Calculated properties

rVV10 gives In5GaSe3S3 (Cm) an average volume per atom of 28.2 A^3/atom. DFT-PBEsol gives MoMnAs (F-43m) an incompressibility of 223 GPa.